Calculated properties

We ran r²SCAN on Ca1 Ge1 Pd1 in P-62m and found that its width of the hyperbolic frequency range is 0.00 eV and its average imaginary part of the interband relative permittivity (800–2500 nm) is 31.